Compound; Symmetry; Case; Method; Ionization energy [eV]
copper indium oxide Cu3In3O8; #12; (310) surface; r2SCAN; 5.64